Calculated properties

According to PBE, Ti2N2O(010) surface (Cmc21) (film thickness 6.1 Å) has an ionisation energy of 4.81 eV.

At the PBE level, GeSiC(11-20) surface (P3m1) (film thickness 10.0 Å) shows an ionisation energy of 4.61 eV.

According to WC, In3NPSb(11-20) surface (P3m1) (film thickness 4.0 Å) has an ionisation energy of 5.01 eV.

According to HSE06@PBE, a sheet of Sn2S3Se (Cm) (2 layers) (remark: doubtful) has an ionisation energy of 6.63 eV.

At the revPBE+D3(BJ) level, a sheet of α-SnO (P4/nmm) (1 layer) shows an ionisation energy of 5.33 eV. In the lab, SnO (P4/nmm) shows an ionisation energy of 4.65 eV (film, p-type, measured in air, photoelectron spectroscopy in air).

According to PBE, alpha-PbO2-type GeO2(001) surface (film thickness 7.3 Å) has an ionisation energy of 7.34 eV.

According to PBE0@PBE, the (110) surface of Na2BrCl (P4/mmm) (8.7 Å film) has an ionisation energy of 7.88 eV.

At the r2SCAN level, a (001)-oriented slab of CsI (~12 Å thick, outermost Cs replaced by Ag) shows an ionisation energy of 6.68 eV.

According to PBEsol, vacancy-ordered double perovskite Cs2SnCl6(111) surface (Fm-3m) (film thickness 6.0 Å) has an ionisation energy of 6.83 eV.

At the RPBE level, Pb6S5Se(010) surface (C2/m) (film thickness 12.6 Å) shows an ionisation energy of 4.33 eV.

According to r2SCAN, the (11-20) surface of LiSbO3 (R-3) (5.2 Å film) has an ionisation energy of 7.26 eV.

At the PBE level, an As substitutional on S in a sheet of GaS (1 of 18 replaced) shows an ionisation energy of 5.62 eV.

According to PBE, ZrTiO4(100) surface (I-4m2) (film thickness 5.8 Å) has an ionisation energy of 6.55 eV.

According to LDA, CaI2(001) surface (Pnnm) (film thickness 9.1 Å) has an ionisation energy of 6.25 eV.

According to PBE, the (11-20) surface of Al2O3 (R3m) (10.6 Å film) has an ionisation energy of 6.69 eV.

According to HSE06@PBE, a sheet of SbBiSeTe2 (R3m) (1 layer) (remark: doubtful) has an ionisation energy of 5.25 eV.